DFT results

Compound, Symmetry, Functional, Volume [Å³ per atom]
Fe6SiGe2, P-62m, DFT-PBEsol, 12
Al2SSe2, "Imm2, #44", DFT-PBEsol, 24